According to CCSD(T)//ωB97X-D3(BJ), the gas-phase dissociative electron attachment e⁻ + SiCl2(NMe2) → SiCl(NMe2) + Cl⁻ (remark: not checked against measurements) has a 0 K thermochemical threshold energy of -0.92 eV.
At the r2SCAN ΔSCF on r2SCAN+rVV10 geometries level, a C atom (bonded to 3 H and N; one of 2 alike) of intact adsorbed HNMe2 on bare Ru(0001) (coverage 0.99 per nm²) (remark: its lab check passed, but had no case like this) shows a C 1s BE (vs. EF, one-point calibration to experiment) of 285.58 eV.
According to HISS, a gallium monovacancy (V(Ga)) in hexagonal GaN (net spin 3 μB at charge 0 and 2 μB at charge -1) (remark: the spin is unsure; such values missed their lab check) has a photon energy of vertical emission on electron capture at charge 0, if radiative of 1.50 eV, a vertical excitation energy from the defect level to the CBM, initial charge state -1 of 2.90 eV, a vertical emission energy for radiative capture of a hole by the defect in charge state -1 of 1.16 eV and a vertical valence-band-to-defect transition energy, initial charge 0 of 2.55 eV.
At the CCSD(T)//ωB97X-D3(BJ) level, dissociative ionization of gaseous RuCl2(OH) by electron impact to give RuCl2 + OH⁺ + 2 e⁻ (remark: not checked against measurements; a ground state's spin is unsure) shows a 0 K thermochemical threshold energy of 15.38 eV.
At the r2SCAN+rVV10 on rescaled rev-vdW-DF2 geometries level, the Ni_Ta defect 4.6 Å below the Ta(110) surface (remark: the same calculation in rev-vdW-DF2 missed its lab check on pure metals) shows an energy of substituting an atom from ferromagnetic solid nickel for tantalum, with the removed atom going to solid tantalum of 0.11 eV.
At the HSE06 on r2SCAN geometries level, an O atom (neighbours Zn at 1.89 Å (which has 4 O), Zn at 2.02 Å (4 O), In at 2.15 Å (5 O), In at 2.17 Å (6 O); 2.45 Å from the defect) at interstitial H (charge 0; as H on metal; nearest metals Zn at 1.7 Å, Zn at 2.3 Å, Zn at 2.9 Å, Ga at 3.1 Å and In at 3.4 Å) in amorphous InGaZnO4 with a low mass density of 5.24 g cm⁻³ (remark: a learned potential made the glass; this form is never the stable one in HSE06) shows a s-projected atomic spin population (PAW sphere) of 0.006 electrons and a p-orbital spin population in the atom's PAW sphere of 0.067 electrons.
According to rev-vdW-DF2//r2SCAN+rVV10, the reaction Hf(NMe2)4 → HfC6H18N3* + C2H6N* (Hf(NMe2)4 = tetrakis(dimethylamido)hafnium) on Mo(110) surface covered by half a monolayer of oxygen on triply coordinated sites in a (2×1) pattern (1.12 nm² cell) (remark: not checked against measurements) has a ΔE, separated reactants → adsorbed products, annealed surface of -2.93 eV.
According to a collision-limit estimate on r2SCAN-D4//PBE0-D3(BJ), the gas-phase reaction AlMe(OH)2 → AlMe(OH) + OH (remark: not checked against measurements) has a maximum possible log10 k∞ at 200 °C, k∞ in s⁻¹ of -39.3, a maximum possible log10 k∞ at 300 °C, k∞ in s⁻¹ of -29.3 and a maximum possible log10 k∞ at 400 °C, k∞ in s⁻¹ of -22.3.
At the HISS level, interstitial H atom in the vicinity of the a-HfO2/a-InGaZnO4 interface (1.7 Å into the amorphous HfO2 from interface 1, bonded to 1 O at charge +1, bonded to 1 O at charge -1, Fermi level at the VBM of amorphous InGaZnO4, against H2 molecules) (remark: one site in one model; not checked against measurements) shows a formation energy, charge state +1 of -4.72 eV.
At the r2SCAN-D4//ωB97X-D3(BJ) level, the gas-phase dissociative ionization e⁻ + TaCl4(dmae) → TaCl4 + dmae⁺ (rearranged) + 2 e⁻ (dmae: 2-dimethylaminoethoxo) (remark: not checked against measurements) shows a 0 K thermochemical threshold energy of 9.87 eV.
According to HSE06 on r2SCAN geometries, a Zn atom (bonded to 4 O at 1.92 to 2.05 Å) in amorphous In-Ga-Zn-O (In:Ga:Zn = 1:3:6) (defect-free, quenched sample 2) (remark: such values missed their lab check; a learned potential made the glass) has a ⁶⁷Zn quadrupole coupling constant (C_Q) of 17.3 MHz.
According to B2GP-PLYP-D3(BJ)//ωB97X-D3(BJ), gaseous Mo(NtBu)2Me (name: bis(tert-butylimido)(methyl)molybdenum) (remark: not checked against measurements; a ground state's spin is unsure) has an EA_adiab of 1.04 eV.
According to LAK on r2SCAN geometries, an O atom (bonded to 3 In and 2 Zn; to 3 In and 1 Zn without the defect; 2.37 Å from the defect) at an O vacancy (charge 0; the missing O was bonded to 2 In and 2 Zn; nearest metals Zn at 2.1 Å, In at 2.3 Å, Zn at 2.3 Å, In at 2.5 Å and Zn at 2.9 Å) in amorphous In-Ga-Zn-O (In:Ga:Zn = 5:1:6) (remark: such values missed their lab check; a learned potential made the glass; it may ionize in a larger cell) has a C_Q (e²qQ/h) of ¹⁷O of 2.04 MHz.
According to r2SCAN meta-GGA, an O atom (bonded to 1 In and 3 Zn; 3.05 Å from the defect) at an O vacancy holding one H (charge -1; as H on metal; the missing O was bonded to 4 Zn; nearest metals Zn at 1.9 Å, Zn at 2.1 Å, Zn at 2.1 Å, Zn at 2.8 Å and Zn at 3.0 Å) in amorphous In-Ga-Zn-O (In:Ga:Zn = 1:1:4) (remark: such values missed their lab check; a learned potential made the glass; it may ionize in a larger cell; metals trap two of the electrons, and in HSE06 such forms are almost never as stable as charge +1; the sign means little, as η is near 1) has a C_Q (e²qQ/h) of ¹⁷O of -3.66 MHz and an EFG tensor asymmetry of 0.93.
At the ωB97X-D3(BJ) level, the reactant complex of the gas-phase ligand exchange Cu(acac)2 + BH3 → CuH(acac) + BH2OC(CH3)(CHC(CH3)(O)) (doublet; acac: acetylacetonate) shows an interatomic distance R(Cu-O) for the bond cleaved during the reaction of 2.00 angstrom, a Mayer bond index of the Cu-O bond that the reaction cleaves of 0.96, an interatomic distance R(B-H) for the bond cleaved during the reaction of 1.24 angstrom, a Mayer bond index of the B-H bond that the reaction cleaves of 0.87, a r_Cu–H (bond formed during the reaction) of 2.10 angstrom and a Mayer bond order of the new Cu–H bond made by the reaction of 0.11.
According to r2SCAN+rVV10, Al0.83Sc0.17N (wurtzite), Lu content 4.17% of cation sites (stress-free, one quasi-random Al38Sc8Lu2N48 cell, single domain) (remark: this method missed its lab check) has a 33 component of the piezoelectric strain tensor d of 11.3 pm/V, a 31 component of the piezoelectric strain tensor d of -4.4 pm/V, a 15 component of the piezoelectric strain tensor d of -2.9 pm/V and an effective piezoelectric coefficient d33,f of a clamped film along c of 7.23 pm/V.